Calculated properties

Ti₂ZrO₆ in C2, no. 5, neutral zirconium vacancy defect (Vac_{Zr}), cell size N_atoms = 36 / r²SCAN / total magnetization of the cell: 2 μB / largest local magnetic moment (spin contribution): 0.460 μB
AlGa₅N₅As in P3, no. 143, neutral gallium vacancy defect (Vac_{Ga}) (site 3 of 3), cell size N_atoms = 36 / GGA-PBEsol (remark: doubtful: the moment doesn't fit the electron count, so bands are partly filled on this k-mesh) / total magnetization of the cell: 2.851 μB / largest local magnetic moment (spin contribution): 0.315 μB
Zn₅MgS₅Te in P3m1, no. 156, arsenic incorporated on the sulfur sublattice (As_{S}) (site 5 of 5), 1 in every 15 substituted / GGA-PBEsol (remark: doubtful) / total magnetization of the cell: 0.499 μB / largest local magnetic moment (spin contribution): 0.058 μB
sodium monouranate in Pbam, no. 55, nitrogen incorporated on the oxygen sublattice (N_{O}) (5-fold site), 3.12% N doping / GGA-PBEsol / total magnetization of the cell: 1 μB / largest local magnetic moment (spin contribution): 0.287 μB
barium silicofluoride in Fm3̄m, no. 225, neutral barium vacancy defect (Vac_{Ba}), cell size N_atoms = 32 / r²SCAN / total magnetization of the cell: 2 μB / largest local magnetic moment (spin contribution): 0.196 μB
Al₂Ga₂NP₃ in R3m, no. 160, neutral aluminum on the phosphorus site (Al_{P}) (next to 3 Al and 1 Ga), cell size N_atoms = 32 / r²SCAN (remark: doubtful: the moment doesn't fit the electron count, so bands are partly filled on this k-mesh) / total magnetization of the cell: 0.656 μB / largest local magnetic moment (spin contribution): 0.102 μB
AlWO₄ in C2/m, no. 12, gold incorporated on the tungsten sublattice (Au_{W}), 1 in every 6 substituted / DFT-LDA / total magnetization of the cell: 1 μB / largest local magnetic moment (spin contribution): 0.479 μB
silicon(IV) oxide in Ibam, no. 72, vanadium incorporated on the silicon sublattice (site 2 of 2), 1 in every 12 substituted / PBEsol+SOC / total magnetization of the cell: 1 μB / largest local magnetic moment (spin contribution): 0.896 μB / maximum absolute m_orb over all atomic sites: 0.033 μB